At the r2SCAN+rVV10 level, hexagonal wurtzite AlN with a cation-site Ti fraction of 8.33% and an anion-site C fraction of 8.33% (stress-free, Al44Ti4C4N44 SQS supercell, one configuration) shows a CN_eff(C) of 4.0 and a mean bond length at C sites of 1.937 Å.
According to r2SCAN+rVV10, monoclinic (P21/c) Hf0.5Zr0.5O2 with C on 12.5% of the cation sites (stress-free, one quasi-random Hf14Zr14C4O64 cell) has a CN_eff(C) of 3.0, a mean bond length at C sites of 1.285 Å, a CN_eff(Hf) of 6.4, a mean bond length at Hf sites of 2.119 Å, a CN_eff(Zr) of 6.4 and a mean bond length at Zr sites of 2.127 Å.